Computed values

| compound | space group | theory | volume [Å³/atom] |
|---|---|---|---|
| Ti2SnGeO8 | Cmm2, No. 35 | PET-MAD-S 1.6 (machine-learned potential) | 11 |